DFT results

Task: estimate the rev-vdW-DF2 result for the bond scission of adsorbed AlH₂ that gives AlH* and H* on ruthenium (0001) (remark: this method missed its lab check).
Answer: energy barrier for the surface reaction from the adsorbed initial state 0.06 eV

Q: What does optB88-vdW//rev-vdW-DF2 give for cyclo[CH(O)CHCHCHCHCH](ad) → C₆H₆(ad) + O(ad) on molybdenum (110) (remark: the same calculation in rev-vdW-DF2 missed its lab check)?
A: The energy barrier for the surface reaction from the adsorbed initial state is 0.19 eV.

Q: What does rev-vdW-DF2 give for the reaction PH3* → PH2* + H* on Rh(211) (remark: this method missed its lab check; the saddle is mainly another motion than the bond's breaking)?
A: The energy barrier for the surface reaction from the adsorbed initial state is 0.13 eV and the E_TS − E(gas-phase reactant) is -1.60 eV.

Q: What does rev-vdW-DF2 give for the reaction Ir(cyclo[CCHCHCHCH])(CO)2* → Ir(CO)2* + cyclo[CCHCHCHCH]* on Ir(111) (remark: this method missed its lab check)?
A: The energy barrier for the surface reaction from the adsorbed initial state is 0.84 eV.